AgBiF5 (C2/c, #15), mercury incorporated on the silver sublattice, sublattice concentration 1/4 by r²SCAN → substitutional energy -0.7 eV
LaPdIn4Ga2 (P4/mmm, #123), magnesium incorporated on the indium sublattice, sublattice concentration 1/16 by SG4 → substitutional energy -0.3 eV
TaWS2Se2 (P3m1, #156), molybdenum incorporated on the tungsten sublattice, sublattice concentration 1/4 by SevenNet-l3i5 (machine-learned potential) (remark: doubtful: it includes the strain energy of another functional's geometry) → substitutional energy -0.2 eV
Zr6IrSn2 (P-62m), Sb substituting for Sn, 1 in 6 by GGA-PBEsol → substitutional energy -0.6 eV
Li4OsH6 (R-3c), Rh substituting for Os, 1 in 4 by optB88-vdW (remark: doubtful: it includes the strain energy of another functional's geometry) → substitutional energy 0.7 eV
NbMnPt14 (P4/mmm, #123), palladium incorporated on the platinum sublattice (site 1 of 5), sublattice concentration 1/28 by r²SCAN (remark: doubtful: it includes the strain energy of another functional's geometry) → substitutional energy -0.2 eV
AlB2-type ZrB2, iridium incorporated on the zirconium sublattice, sublattice concentration 1/8 by mBEEF (remark: doubtful: it includes the strain energy of another functional's geometry) → substitutional energy 5.0 eV
fluorite-type CoSi2, tin incorporated on the cobalt sublattice, sublattice concentration 1/8 by HSE → substitutional energy 3.7 eV
MgHg2Zn5S8 (P3m1, #156), aluminum incorporated on the zinc sublattice (site 4 of 5), sublattice concentration 1/15 by MACE-MPA-0+D3(BJ) (machine-learned potential) → substitutional energy -0.5 eV
Sr2PtPd3Si4 (C222, #21), silver incorporated on the palladium sublattice (4-fold site), sublattice concentration 1/9 by r²SCAN → substitutional energy 1.4 eV
FeNi5P (P4/mmm, #123), ruthenium incorporated on the iron sublattice, sublattice concentration 1/4 by PET-OMat-S (machine-learned potential) → substitutional energy 1.0 eV
BaSr2SnN (P2/m), Y substituting for Ba, 1 in 6 by SevenNet-0 (machine-learned potential) → substitutional energy -1.2 eV
Pd2AgTe4 (Fd-3m, #227), bismuth incorporated on the silver sublattice, sublattice concentration 1/8 by r2SCAN+SOC (remark: doubtful: it includes the strain energy of another functional's geometry) → substitutional energy 0.6 eV
ZrV2B2 (I4/mmm, #139), molybdenum incorporated on the vanadium sublattice, sublattice concentration 1/10 by PET-MAD-S 1.6 (machine-learned potential) → substitutional energy 0.3 eV
La4PoTe3 (Pm-3m, #221), tin incorporated on the polonium sublattice, sublattice concentration 1/4 by r²SCAN (remark: doubtful) → substitutional energy 0.6 eV
Hf10In3Sb3 (P-62m, #189), gallium incorporated on the indium sublattice, sublattice concentration 1/6 by r2SCAN+SOC (remark: doubtful: it includes the strain energy of another functional's geometry) → substitutional energy -0.8 eV
Na2In2SiS6 (Cc), Sb substituting for S (site 1 of 6), 1 in 24 by GGA-PBEsol → substitutional energy 2.5 eV
Zr3SSe3Te2 (P3m1, #156), niobium incorporated on the zirconium sublattice (site 3 of 3), sublattice concentration 1/12 by r2SCAN+D3(BJ) → substitutional energy 2.6 eV
Fe13Ge3 (Pm-3m), Ir substituting for Fe (site 2 of 4), 1 in 26 by MACE-MPA-0 (machine-learned potential) → substitutional energy 0.3 eV
Nb2PtPd9 (P4/mmm, #123), gold incorporated on the palladium sublattice (site 3 of 4), sublattice concentration 1/18 by MS0 (remark: doubtful: it includes the strain energy of another functional's geometry) → substitutional energy 0.6 eV
La2Ag2O5 (C2/m), Zn substituting for Ag, 1 in 8 by GGA-PBEsol → substitutional energy -2.1 eV
Mg6ZnGa (Amm2, #38), cadmium incorporated on the gallium sublattice, sublattice concentration 1/8 by BEEF-vdW (remark: doubtful: it includes the strain energy of another functional's geometry) → substitutional energy 0.0 eV
ZrTi3C2 (P-3m1, #164), phosphorus incorporated on the carbon sublattice (next to 6 Ti), sublattice concentration 1/12 by GGA-PBEsol → substitutional energy -0.1 eV
Ba2ZnSi2O7 (C2/c, #15), sulfur incorporated on the oxygen sublattice (site 4 of 4), sublattice concentration 1/14 by r2SCAN+D3(BJ) → substitutional energy 3.2 eV
NbVCu2Ge4 (P4mm, #99), tantalum incorporated on the vanadium sublattice, sublattice concentration 1/4 by DFT-LDA (remark: doubtful: it includes the strain energy of another functional's geometry) → substitutional energy -0.1 eV
Ni5Al (Cmmm, #65), gallium incorporated on the aluminum sublattice, sublattice concentration 1/6 by GGA-PBEsol → substitutional energy 0.5 eV
Sr2ScTaO6 (C2/m, #12), rhenium incorporated on the tantalum sublattice, sublattice concentration 1/4 by r²SCAN (remark: doubtful: two programs disagree under PBEsol) → substitutional energy 5.6 eV
beta-MgMoO4, zinc incorporated on the molybdenum sublattice (site 2 of 2), sublattice concentration 1/4 by r²SCAN (remark: doubtful: the cell isn't fully relaxed) → substitutional energy 10.7 eV
LaAu7Zn5 (C2, #5), copper incorporated on the gold sublattice (next to 9 Au, 1 La and 4 Zn), sublattice concentration 1/14 by PET-OMat-S (machine-learned potential) (remark: doubtful) → substitutional energy 0.5 eV
ScCoBN (P4/nmm, #129), indium incorporated on the scandium sublattice, sublattice concentration 1/8 by r²SCAN → substitutional energy 5.0 eV
Y6AsN2S2 (C2/m, #12), titanium incorporated on the yttrium sublattice (site 1 of 2), sublattice concentration 1/24 by PET-OMAD-S (machine-learned potential) → substitutional energy 1.4 eV
AgCd2GaSe4 (I-42m, #121), aluminum incorporated on the gallium sublattice, sublattice concentration 1/5 by GGA-PBEsol → substitutional energy -0.7 eV